Calculated properties

When the band of the rock of CH3 bonded to Al (mixed with the motion of the slab's own bonds; 3 modes per cell) at the reacting site after the step O-SiMe3* + AlMe3 → O-AlMe2* + SiMe4 (earlier: SiMe3(NMe2) binds at O-H and loses NMe2 as HNMe2) on α-cristobalite SiO2(101) with 4.9 single silanols per nm² (1.6 nm² cell) is calculated with rev-vdW-DF2 (remark: such values missed their lab check in r2SCAN+rVV10; the product may have lower forms; less sure, as it couples to atoms that were held), the intensity-weighted ⟨ν̃_harm⟩ is 604 1/cm.